Crystal; Space group; Theory; Result; measured
NiPdF6; R-3; r²SCAN; magnetic moment 0.25 μB/atom; saturation moment per atom 0.177 μB (LiSbF6 type, 4.2 K, magnetization vs 1/H)
LaAsS; Pnma; HSE; volume 23.7 Å³/atom; -